Calculated properties

We ran vdW-DF2 on the (101̄1) surface plane of hexagonal Cu₃Ge (copper germanide) (space group P6₃/mmc, No. 194) (12.2-Å-thick slab) and found that its E_vac − EF is 4.85 eV. Measurements on Cu3Ge (ε1 (orthorhombic), Pmmn) find a work function of 4.47 eV (film, epitaxial on c-plane sapphire, twinned, average over surface, KPFM). When a (100)-oriented orthorhombic Ni-Au-Zn compound Ni₂AuZn surface (space group Pmmn, No. 59) (4.2-Å-thick slab) is calculated with LDA (remark: doubtful), the E_vac − EF is 5.03 eV. We ran HISS on a (001) film of NiBiSe (about 9 Å thick, with In for the outermost Bi) (remark: doubtful: this k-mesh is coarse for a metal) and found that its E_vac − EF is 4.39 eV. When a (101̄0)-oriented hexagonal Y-Pd-Sn compound Y₃Pd₂Sn₃ surface (space group P6̄2m, No. 189) (19.6-Å-thick slab) is calculated with r²SCAN, the E_vac − EF is 3.62 eV. When the (010) surface of Ti3Ir2CuGaAl2 (space group Amm2) (18.6 Å film) is calculated with HSE12s, the E_vac − EF is 4.47 eV. We ran GGA-PBEsol on a (100)-oriented orthorhombic ordered Ta₀.₇₅Nb₀.₂₅N surface (space group Imm2, No. 44) (5.9-Å-thick slab) and found that its E_vac − EF is 4.36 eV. We ran GGA-PBEsol on a (001)-oriented tetragonal Rh-Pt compound Rh₂Pt surface (space group I4/mmm, No. 139) (11.5-Å-thick slab) and found that its E_vac − EF is 5.29 eV. When a (100)-oriented orthorhombic Y-Co compound Y₃Co surface (space group Pnma, No. 62) (10.3-Å-thick slab) is calculated with r²SCAN, the E_vac − EF is 2.75 eV. We ran GGA-PBEsol on a (100)-oriented slab of CaCo₂P₂ (calcium cobalt phosphide) (roughly 8 angstroms thick, using the ordered phase's crystallographic axes, outermost calcium atoms replaced by magnesium) and found that its E_vac − EF is 4.44 eV. We ran r²SCAN on a free-standing 2D crystal of ordered Zr₀.₅Ti₀.₅SeTe and found that its E_vac − EF is 5.15 eV. We ran LDA on a (0001) film of RuIr2Co2 (about 10 Å thick (on the ordered crystal's own axes), with Ag for the outermost Ir) and found that its E_vac − EF is 4.86 eV. We ran r²SCAN on a (100) film of MgPt2In (about 8 Å thick ({110} on the underlying tetragonal axes), with Cd for the outermost In) and found that its E_vac − EF is 4.24 eV.